Calculated properties

formula  functional  remark  electron barrier [eV]  hole barrier [eV]
TaRu (101)/MgSb2O6 (100) stack  r²SCAN+rVV10 with HSE06 band edges  this method failed a lab check: a barrier's change between two metals on one substrate  -0.285  3.56
MoSi2 (110)/ZnSe (110) stack  r²SCAN+rVV10 with HSE06 band edges  this method failed a lab check: a barrier's change between two metals on one substrate  0.966  1.38